Simulation summary

When a neutral Y vacancy in Rh2Ti2Y [I4/mmm] (25-site supercell) is calculated with optB88-vdW, the density of states within about 0.4 eV of the Fermi level is 0.905 states/eV per atom.

When a sheet of WNb3Te8 is calculated with r2SCAN meta-GGA, the density of states within about 0.4 eV of the Fermi level is 0.653 states/eV per atom.

We ran r2SCAN meta-GGA on a Mg-on-Si substitution in C54-titanium disilicide (1/24 substitution) and found that its density of states within about 0.4 eV of the Fermi level is 0.392 states/eV per atom.

When V substituting for W (next to 8 W) in NbW3Mo2 [P4/mmm] (1 in 12) is calculated with SOGGA, the density of states within about 0.4 eV of the Fermi level is 0.478 states/eV per atom.

We ran HSE06 hybrid DFT on In7Pd2Ca [I4/mmm] and found that its density of states within about 0.4 eV of the Fermi level is 0.310 states/eV per atom.

We ran MS-PBEl on Pd2Hf2Te7Cl [P-3m1] (middle dopant–dopant configuration) and found that its density of states within about 0.4 eV of the Fermi level is 0.539 states/eV per atom.

When a neutral Ti vacancy (site 1 of 4) in Ti4WAl2C3 [R3m] (40-atom cell) is calculated with HSE06 hybrid DFT, the density of states within about 0.4 eV of the Fermi level is 0.260 states/eV per atom.

We ran DFT (PBEsol) on L21 AlCo2Hf and found that its density of states within about 0.4 eV of the Fermi level is 0.546 states/eV per atom, its spin polarisation near the Fermi level is 32.44 % and its largest spin moment on one atom is 0.561 μB.